Computed values

Q: What does HSE06-D3(BJ)//r2SCAN+rVV10 give for the reaction [C5H7O2]* + Mo(cht)(CO)3 → [C5H7O2]Mo(cht)(CO)2* + CO (Mo(cht)(CO)3 = tricarbonyl(cycloheptatriene)molybdenum) at a full inhibitor layer of acetylacetone (enol) (bound by Hacac + OH* → C5H7O2* + H2O; 3.6 per nm²), less one molecule per cell, on a-Al2O3 (7.2 OH/nm²) (1.11 nm² supercell) (remark: not checked against measurements; one patch of a glass that a learned potential made; the slab has a lower form)?
A: The energy change of reaction from isolated reactants to adsorbed products is 0.43 eV and the net reaction energy with reactants and products at infinite separation is 0.73 eV.

Q: What does r2SCAN+rVV10//rev-vdW-DF2 give for CH3OH* → CH3O* + H* on Al/Ni-terminated NiAl(110) (remark: not checked against measurements)?
A: The energy change of the surface reaction, each species adsorbed on its own is -0.68 eV.

Task: estimate the rev-vdW-DF2 on r2SCAN+rVV10 geometries result for the reaction Si-C + HF → Si-F + H-C of one molecule with one Si-C bond in amorphous SiOCN with 11% H (modelled as Si40O40N18C10H14) (at one 1.86 Å bond picked as typical, with the attacked Si bonded to 2 O, 1 N and 1 C, and the leaving C to 2 H and 2 Si at angles of 109°, 110° and 112° to the bond) (remark: the same calculation in r2SCAN+rVV10 missed its lab check on reaction energies; the glass is a bond-switching model).
Answer: reaction energy relative to the gas-phase molecule and the pristine glass (negative = exothermic) -0.56 eV

Task: estimate the rev-vdW-DF2 result for cyclo[CH2CH2CH2CHCH]* → cyclo[CH2CH2CHCHCH]* + H* on Mo(111) (remark: not checked against measurements).
Answer: energy change of the surface reaction, each species adsorbed on its own -0.25 eV

Q: What does r2SCAN+rVV10//rev-vdW-DF2 give for cleavage of chlorine from surface-bound SiBr2Cl2, with SiBr2Cl and Cl both staying adsorbed, on TaSi2(10-12) terminated by silicon (remark: not checked against measurements)?
A: The energy change of the surface reaction, each species adsorbed on its own is -1.18 eV.

Task: estimate the ωB97M-V//r2SCAN+rVV10 result for the reaction MeSH → SMe* + H* (by S-H scission; MeSH = methanethiol) on a-HfO2 (6.7 OH/nm²) (1.19 nm² supercell) (remark: not checked against measurements; one patch of a glass that a learned potential made; other bonds change too).
Answer: ΔE, separated reactants → adsorbed products, annealed surface -0.68 eV

Task: estimate the optB88-vdW//rev-vdW-DF2 result for the bond scission of adsorbed CH3CHCH3 that gives CH3CCH3* and H* on tungsten (110) (remark: not checked against measurements).
Answer: energy change of the surface reaction, each species adsorbed on its own -0.29 eV

Q: What does ωB97M-V//r2SCAN+rVV10 give for the reaction O-H* + MoO2Cl2 → O-MoO2Cl* + HCl at a full inhibitor layer of butylphosphonic acid (bound by BuPO3H2 + OH* → PC4H10O3* + H2O; 3.4 per nm²) on a-TiO2 (4.1 OH/nm²) (1.46 nm² supercell) (remark: not checked against measurements; one patch of a glass that a learned potential made; the separated products may be too high)?
A: The net reaction energy with reactants and products at infinite separation is 1.84 eV.